PBEsol ΔSCF on r2SCAN+rVV10 geometries predicts that a C atom (bonded to 2 H and 2 C) of intact adsorbed (3-aminopropyl)triethoxysilane on Ru(0001) fully covered with fcc-site H (adsorbed at an areal density of 0.63/nm²) (remark: its lab check passed, but had no case like this; at best metastable, as a reacted form is lower; the hole is probably overscreened in this small cell) has a BE(C 1s) relative to the Fermi edge with single-line experimental calibration of 285.29 eV.
r2SCAN+rVV10 gives a loss peak (mostly the O-H stretch of OH bonded to Hf) in the infrared difference spectrum (after less before, reacting groups only, field normal to the surface, 20 cm-1 line width) of the step O-H* + TiCl4 → O-TiCl3* + HCl on hydroxylated monoclinic HfO2(-111), with 2.3 terminal OH and 2.3 bridging OH per nm² (1.3 nm² cell) (remark: not checked against measurements; the product may have lower forms) a decrease in IR intensity per cell (single-line equivalent, matched by peak height) of 13 km/mol.
r2SCAN ΔSCF predicts that Y on Ge's site next to Y on Ge's site in α-quartz GeO2 in P3121 (charge 0, atom: Y with 6 O at 2.10 to 2.85 Å, part of the defect) (remark: such values missed their lab check, which had only other elements) has an Y 3d core-level shift with respect to Y_Ge in the -1 charge state of 1.25 eV, an initial-state Y 3d binding-energy shift with respect to the Y_Ge defect with charge -1 of 1.28 eV and a core-hole screening contribution to the Y 3d binding-energy shift with respect to substitutional Y_Ge with charge -1 of -0.03 eV.
r2SCAN+rVV10 gives the etch step (*Si)GeH(OH)2 + H(g) → *Si• + GeH2(OH)2(g) (H• breaking the last Ge-Si back bond, from the Ge side) on H-terminated Si(111) (one H per surface Si atom) (simulation cell of 1.15 nm²) a shift in the out-of-plane dipole per cell relative to the pre-step surface (positive toward vacuum, after reaction and loss of any volatile product) of 0.03 e Å.
LAK ΔSCF on r2SCAN geometries predicts that a Ga atom (with a share of the trapped electrons; neighbours O at 1.89, 1.92 and 1.92 Å; H at 2.13 Å; nearest metal Ga at 2.39 Å; 1.44 Å from the defect) at an O vacancy holding one H (charge -1; as H on metal; the missing O was bonded to 1 In and 2 Ga; nearest metals Ga at 1.4 Å, Ga at 1.6 Å, In at 2.4 Å, Ga at 2.9 Å and Ga at 3.4 Å) in amorphous In-Ga-O with In:Ga = 1:5 (remark: not checked against measurements; a learned potential made the glass; metals trap two of the electrons, and in HSE06 such forms are almost never as stable as charge +1; without the cell's charged background, about 0.2 eV higher per unit of positive charge) has a XPS chemical shift ΔE_b of the Ga 2p level relative to its mean in the defect-free film of -0.64 eV.
ωB97M-V/SMD//B3LYP-D4 predicts that Si-N bond scission by aqueous H3PO4 in SiF3-NHSi(OH)3 (a model cluster for Si3N4) (3 extra explicit H2O, [etchant] = 1 M, associative pathway) (remark: this method missed its lab check) has a free energy of the pre-reaction complex with respect to the isolated reactants at 25 °C of 21.3 kJ/mol, a Gibbs energy change from the separated reactants to the first intermediate (adduct) at 25 °C of 2.0 kJ/mol, a free energy of the hydrogen-transfer transition state TS2 with respect to the isolated reactants at 25 °C of 32.6 kJ/mol, a ΔG(separated reactants → adduct Int2) at 25 °C of -13.9 kJ/mol, a ΔG‡ for Si-O bond formation via TS3 measured from the separated reactants at 25 °C of 6.3 kJ/mol and a free energy of adduct intermediate IM3 with respect to the isolated reactants at 25 °C of -29.8 kJ/mol.
rev-vdW-DF2 predicts that an ordered monolayer of the sulfonic acid C10H5F17O3S (R-SO3H → RSO3* + ½ H2, R = 1H,1H,2H,2H-perfluorodecyl) on (110) face of bare tantalum (grafting density 3.72 molecules/nm², 2 per simulation cell) (remark: not checked against measurements) has an average reaction energy per adsorbate (uncoated surface and gas as reference, negative = favourable) of -3.14 eV, an energy change per unit area on reaction of the gas with the uncoated surface (negative if energy is released) of -11.7 eV/nm² and a work function Φ of the uncoated substrate of 5.06 eV.
r²SCAN predicts that a Zn atom (bonded to 4 O; 2.93 Å from the defect) at interstitial H (charge +1; as a hydroxyl; nearest metals Ga at 2.5 Å, Ga at 2.6 Å, Ga at 2.7 Å, Zn at 2.9 Å and Ga at 2.9 Å) in amorphous Ga-Zn oxide (Ga:Zn = 2:1) (remark: such values missed their lab check; a learned potential made the glass; includes a lasting rearrangement of the glass) has a ⁶⁷Zn quadrupolar coupling constant C_Q of -27.6 MHz and a quadrupole asymmetry parameter η of 0.36.
ωB97M-V//ωB97X-D3(BJ) predicts that the gas-phase dissociation LaH(NEtMe)2 → LaH(NEtMe) + NEtMe (remark: not checked against measurements) has a 0 K bond dissociation energy of 3.60 eV.
r2SCAN on HSE06 geometries gives Ti on Si's site next to interstitial H in 4H-SiC in P63mc (4H polytype, charge 0, spin 1/2, on the quasi-cubic site of Si, about Cs symmetry, nucleus: Si with 4 C at 1.84 to 1.93 Å, 2.83 Å from the atom with the most spin) (remark: this charge is never the stable one) a site spin magnetisation (Voronoi-cell integration) of 0.017 electrons.
GGA-PBEsol predicts that the band of the torsion of OH bonded to Zr (one mode per cell) at the reacting site after the step Zr-O-H* + HfCl4 → Zr-O-HfCl3* + HCl (earlier: ZrCl4 binds at O-H and loses Cl as HCl, then H2O replaces the grafted group's Cl with OH, releasing HCl (three times)) on α-cristobalite SiO2(101) with 4.9 single silanols per nm² (1.6 nm² cell) (remark: such values missed their lab check in r2SCAN+rVV10; the product may have lower forms; less sure, as it couples to atoms that were held) has a harmonic normal-mode frequency of 366 cm⁻¹.
rev-vdW-DF2 gives the band of the antisymmetric C-H stretch of CH3 bonded to N (2 modes per cell) at the reacting site after the step NMe2* → MeN=CH2* + H* (earlier: NMe2 is adsorbed alone) on clean (110) surface of molybdenum (in-plane cell area of 1.1 nm²) (remark: the product may have lower forms) a mean length of the bonds involved in the stretch of 1.104 Å.
optB86b-vdW on r2SCAN geometries gives Li diffusion by exchange with a vacancy in Nb in Im-3m (substituting for Nb, as a complex with a vacant Nb site) (remark: the same calculation in r2SCAN missed its lab check on differences between solutes) an activation energy for diffusion including vacancy formation, thermal equilibrium vacancies of 3.19 eV and an activation energy of diffusion at a fixed vacancy concentration of 0.39 eV.
r²SCAN predicts that H on N's site at the threading screw (c-type) dislocation in AlN in P63mc (Burgers vector [0001], line along [0001], lowest core structure found, one defect per 10.0 Å of line) (remark: this method missed its lab check in Si) has a binding energy to the dislocation (positive = attractive) at a Fermi level 1.18 eV above the VBM of 3.65 eV and a binding energy to the dislocation (positive = attractive) at a Fermi level 3.33 eV above the VBM of 5.31 eV.
RPBE on r2SCAN geometries gives Cd migration by the vacancy mechanism in RhAl in Pm-3m (on Al's site, paired with a vacancy of Al, rich limits set by the pure elements or spontaneous vacancies, ignoring other compounds) (remark: the same calculation in r2SCAN missed its lab check; diffusion in real samples may be far faster) an activation energy of diffusion with equilibrium vacancies, Rh-rich of 1.96 eV and an activation energy of diffusion with equilibrium vacancies, Al-rich of 3.55 eV.
r2SCAN+rVV10 gives the band of the umbrella of CH3 bonded to Si (2 modes per cell) at the reacting site before the step O-H* + O-SiMe2(NMe2)* → (O)2SiMe2* + HNMe2 (earlier: SiMe2(NMe2)2 binds at O-H and loses NMe2 as HNMe2) on hydroxylated α-Al2O3(0001) surface with 15.3 bridging OH groups per nm² (in-plane cell area of 1.4 nm²) (remark: not checked against measurements) an IR band intensity per simulation cell (electric field along the surface normal) of 19 km/mol.